First-principles data

compound, symmetry, system, method, ¹³C hyperfine A-tensor eigenvalue closest to zero [MHz], intermediate-magnitude principal value of the ¹³C hyperfine tensor [MHz], A(¹³C) principal value (largest in magnitude) [MHz], core-polarization contribution to the ¹³C isotropic hyperfine coupling constant [MHz]
4H-SiC, P63mc, "Cr on Si's site, 4H polytype, charge -1, spin 3/2, on the quasi-cubic site of Si, about Cs symmetry, nucleus: C with 3 Si at 1.85 to 1.86 Å and 1 Cr at 2.02 Å, 2.02 Å from the atom with the most spin", DFT-HSE06, -16.0, -17.3, -18.4, 2.40